DFT results

Cd3ZnS2Se2 (space group No. 8), (010) surface plane, 8.4 Å thick by LDA (remark: doubtful: it includes the strain energy of another functional's geometry) → surface energy 0.44 J/m²
HfTiO4 (space group No. 7), (010) surface plane, 14.8 Å thick by PBEsol → surface energy 1.52 J/m²
Cd3SSe2 (space group No. 164), (10-10) surface plane, 6.8 Å thick by optB88-vdW (remark: doubtful: it includes the strain energy of another functional's geometry) → surface energy 0.75 J/m²
rock-salt TiN (space group Fm-3m), (110) surface, 6.0 Å film by MEAM (force field) → surface energy 2.39 J/m²
PdAl2 (space group Fm-3m), (111) surface, 17.2 Å film by MS2 (remark: doubtful: it includes the strain energy of another functional's geometry) → surface energy 1.25 J/m²
beta-cristobalite SiO2 (space group No. 122), (110) surface plane, 5.3 Å thick by RPBE+D3 (remark: doubtful: it includes the strain energy of another functional's geometry) → surface energy 1.26 J/m² [experiment: SiO2 (phase not stated): mean surface energy 0.2577 J/m² (powder, filler surface in air, sum of dispersion and polar components, gravimetric wetting measurement)]
ThCr2Si2-type LaCo2P2 (space group No. 139), (101) surface plane, 3.5 Å thick by PBEsol → surface energy 1.57 J/m²
RuCoSi2 (space group No. 4), (001) surface plane, 4.6 Å thick by MACE-MPA-0 (machine-learned potential) → surface energy 1.82 J/m²
orthorhombic TaNi3, (100) surface plane, 8.5 Å thick by LDA (remark: doubtful: it includes the strain energy of another functional's geometry) → surface energy 2.97 J/m²
GeCSi4 (space group No. 2), (110) surface plane, 9.2 Å thick by WC (remark: doubtful: it includes the strain energy of another functional's geometry) → surface energy 1.88 J/m²
epsilon-HfH2 (space group No. 139), (100) surface plane, 6.9 Å thick by PBEsol → surface energy 2.11 J/m²
AlTaO4 (space group No. 15), (010) surface plane, 15.0 Å thick by revTPSS (remark: doubtful: it includes the strain energy of another functional's geometry) → surface energy 1.80 J/m²